Simulation summary

formula	case	theory	remark	result
hexagonal lanthanum sesquioxide	Ni on the La site, in its lowest form at each charge	r²SCAN	the supercell may bias an open shell's anisotropy; not checked against measurements	formation energy shift per percent of tensile biaxial (001) strain, q = -1, at EF = EV 94 meV/%; strain derivative of the defect formation energy for uniaxial stress along [100] (tensile strain positive), charge state -1, EF at the VBM, minimum over defect orientations 6 meV/%; strain coefficient of the formation energy (tension positive) for uniaxial loading along [100] with free lateral relaxation, most positive over orientations, charge -1, Fermi level at EV 34 meV/%
amorphous In-Ga-Zn oxide (In:Ga:Zn = 5:1:3)	O atom (bonded to 3 In and 1 Zn; 2.96 Å from the defect) (the lower in coupling of 2 such) at an O vacancy holding one H (charge -1; as H on metal; the missing O was bonded to 1 Ga and 2 Zn; nearest metals In at 1.6 Å, In at 1.8 Å, Zn at 1.9 Å, Zn at 3.5 Å and In at 3.6 Å)	HSE06 on r2SCAN geometries	such values missed their lab check; a learned potential made the glass; it may ionize in a larger cell; metals trap two of the electrons, and in HSE06 such forms are almost never as stable as charge +1	NQCC C_Q for ¹⁷O 0.82 MHz